First-principles data

DFT-r2SCAN gives LaTaN3 (lanthanum tantalum nitride) (space group Cm, #8) (remark: signs depend on the cell's orientation) a piezoelectric constant d11 of 31.9 pC/N, a piezoelectric constant d12 of -13.3 pC/N, a piezoelectric constant d13 of 10.2 pC/N, a piezoelectric constant d15 of -20.5 pC/N, a piezoelectric constant d24 of -1.2 pC/N and a piezoelectric constant d26 of 5.1 pC/N.